According to r2SCAN, a sheet of Sn3CuO4 (remark: doubtful) has an E_vac − E_F of 4.74 eV.
At the rev-vdW-DF2 level, Ge substituting for Se in stannite Cu2CdSnSe4 in I-42m (1 in 16) (remark: doubtful: it includes the strain energy of another functional's geometry) shows a substitution energy of 1.77 eV.
When AgSbS2 (phase not stated) is measured, the formation enthalpy is -103 kJ/mol (298 K, EMF). According to MS1, monoclinic silver antimony sulfide in P2/c (remark: doubtful: it includes the strain energy of another functional's geometry) has a formation energy of -0.10 eV atom⁻¹.
According to PBEsol, the (110) surface of tetragonal CoFe₆NiPt₂ in P4mm (5.8-Å-thick slab) has a total magnetic moment per atom of 2.03 μB/atom.